With r2SCAN, we obtain for U3N4S (No. 166) an energy liberated by reaction with solid H2O of 1.09 eV per molecule.

Calculations on UPtGe (P63/mmc) with r2SCAN (remark: the crystal is unstable) yield an energy liberated by reaction with solid H2O of 2.08 eV per molecule.

With r2SCAN, we obtain for UPS (No. 51) an energy liberated by reaction with solid H2O of 0.86 eV per molecule.

With PBE, we obtain for U3P3S (No. 161) (species: ice, start: crystal) (remark: the crystal is unstable) an energy liberated by reaction with solid H2O of 1.23 eV per molecule.

With r2SCAN, we obtain for UMoC2 (Pnma) an energy liberated by reaction with solid H2O of 2.42 eV per molecule.

Calculations on UNiGe (Pnma) with r2SCAN yield an energy liberated by reaction with solid H2O of 3.34 eV per molecule.

Calculations on U2N2S (No. 164) with r2SCAN yield an energy liberated by reaction with solid H2O of 1.09 eV per molecule.

Calculations on UNSe (No. 129) (species: ice, start: crystal) with PBE yield an energy liberated by reaction with solid H2O of 0.44 eV per molecule and a first-step mass uptake from ice of 8.2 %.

Calculations on UCN (No. 12) with r2SCAN (remark: the crystal is unstable) yield an energy liberated by reaction with solid H2O of 3.58 eV per molecule.

With r2SCAN+rVV10, we obtain for U3Ni3Sb4 (No. 220) an energy liberated by reaction with solid H2O of 1.86 eV per molecule.

With r2SCAN, we obtain for U3As2P (No. 164) (remark: the crystal is unstable) an energy liberated by reaction with solid H2O of 1.94 eV per molecule.

Calculations on UN2 (No. 225) with r2SCAN yield an energy liberated by reaction with solid H2O of 0.97 eV per molecule.